a layer of atomic F on the Mo/Si-terminated tetragonal MoSi2(110) surface, 9.3 F atoms/nm²; r2SCAN+rVV10 on rescaled rev-vdW-DF2 geometries (remark: the same calculation in rev-vdW-DF2 missed its lab check on pure metals; metastable, as a structure with a displaced host atom lies lower); layer adsorption energy per F atom, referenced to HF(g) minus ½ H2(g), exothermic negative -0.90 eV